ruthenium [P6₃/mmc], Mo impurity on the (0001) surface, Mo incorporated substitutionally in the Ru edge row of the close-packed B ledge (triangular riser), line density 1/(8.1 Å), unreconstructed (01-19) vicinal face, terraces of mean width 10.5 Å bounded alternately by A and B ledges
functional: DFT (PBEsol)
μ(Mo): 0.0 μB

Cu [Fm-3m], solute Mo on the (100) surface, unreconstructed, with the step along [011], on the vicinal (9 -1 1) surface with terraces 11.4 Å wide, one Mo per 7.6 Å of step, with Mo as an adatom on the terrace
functional: r2SCAN+rVV10 on rescaled PBEsol geometries
remark: relaxed with another moment than this method's
μ(Mo): 3.5 μB